First-principles data

[DFT (r2SCAN)] HfZrCSb (P-3m1, no. 164), (11-20)-oriented surface, 6.8 Å film: specific surface energy = 1.74 J/m^2
[DFT (r2SCAN)] ScSnO2 (R-3m, no. 166), (11-20)-oriented surface, 9.6 Å film: specific surface energy = 1.13 J/m^2
[hybrid DFT (HSE06)] ZrAuGa (Pnma, no. 62), (110)-oriented surface, 5.2 Å film (remark: doubtful: it includes the strain energy of another functional's geometry): specific surface energy = 1.61 J/m^2
[r²SCAN+D3(BJ)-ATM] Y4Ir2Pd (R-3m, no. 166), (10-11)-oriented surface, 12.3 Å film: specific surface energy = 1.59 J/m^2
[WC] Mg3Ag2Ga9 (C2/m, no. 12), (010)-oriented surface, 9.6 Å film (remark: doubtful: it includes the strain energy of another functional's geometry): specific surface energy = 0.99 J/m^2
[r²SCAN+SOC] Cs2PdS2 (Immm), (010) surface, 18.4 Å film: specific surface energy = 0.50 J/m^2
[DFT (PBEsol)] Mn3Fe3Ni4 (P4/mmm), (110) surface, 5.2 Å film: specific surface energy = 2.88 J/m^2
[DFT (PBEsol)] PbS (P63/mmc, no. 194), (11-20)-oriented surface, 10.2 Å film: specific surface energy = 0.46 J/m^2